Computed values

crystal; space group; functional; longitudinal sound velocity vl (polycrystalline) [km/s]; aggregate shear-wave velocity VS [km/s]; elastic Debye temperature θD [K]
NbPtGa; F-43m; PET-OMAD-S (machine-learned potential); 4.781; 2.429; 309.1
AlNbO₄; F4̄3m; MACE-MPA-0 (machine-learned potential); 7.066; 2.880; 334.7
O₆PbSn₂; Cm; HSE06; 5.115; 2.580; 363.3
Na₂S₃ScSeY; Pm; PBEsol; 5.196; 3.066; 363.3
ordered Mg₀.₅Cd₀.₂₅Zn₀.₂₅Te; Pmm2; PBEsol; 3.531; 1.734; 182.4
TiNbNi; Ima2; PBEsol; 5.721; 2.534; 347.3
InPd₇; Fm3̄m; PBEsol; 4.706; 2.152; 292.4
Cs₂I₅In₂K; C2/m; LDA; 2.350; 1.191; 112.8
Ti2Ir3RhSn2; C222; PBEsol; 5.113; 2.621; 351.0
CN₂NbTa₂; Pm; PBEsol; 6.677; 3.792; 556.4
Ag₂KSb; Fm3̄m; PET-OMat-S (machine-learned potential); 2.594; 0.818; 95.56
TaNbC; Cm; HSE06; 6.394; 3.539; 489.9
Pb₂Pt; Fm3̄m; MACE-MPA-0 (machine-learned potential); 2.578; 1.244; 139.4
ordered K₁.₅Rb₀.₅AgSb; Pm; PBEsol; 2.777; 1.512; 155.0
InGaAlAs3; C2221; PBEsol; 4.769; 2.679; 306.1
Ti4MoWC4; Pm; PBEsol; 7.414; 4.141; 610.2